First-principles data

compound & theory & remark & result \\
\hline
amorphous Zn59Sn41 oxide & r2SCAN+rVV10 & a learned potential made the glass & mass per unit volume 6.145 g/cm^3; Young's modulus 110.284 GPa; mean cation coordination number 4.968; mean bond length 2.027 Å; energy of formation ΔE$_{f}$ -1.668 eV atom⁻¹ \\
AsSbTe glass (atomic ratio As:Sb:Te = 20:40:40) & r2SCAN+rVV10 & a learned potential made the glass & volumetric mass density 5.83 g/cm^3 \\